crystal, case, theory, workfunction [eV]
Heusler Co2MnSi, "(100) face, MnSi-terminated, with 2 Co beneath", r²SCAN, 3.6